{"compound": "a-InGaZnO4 (cooling rate 270 K/ps)", "system": "O atom (bonded to 1 In, 1 Ga and 1 Zn at 1.84 to 2.08 Å), defect-free, melt-quenched sample 8", "method": "r2SCAN", "remark": "such values missed their lab check; a learned potential made the glass", "¹⁷O NMR quadrupolar coupling parameter C_Q [MHz]": 4.32, "EFG asymmetry parameter η": 0.75}